Simulation summary

SrPtIn in P-62m by r2SCAN → ρλ along the worst axis 23.5 ×10⁻¹⁶ Ω m²
Mg4Ag2Au in R-3m by r2SCAN → ρλ along the worst axis 27.6 ×10⁻¹⁶ Ω m²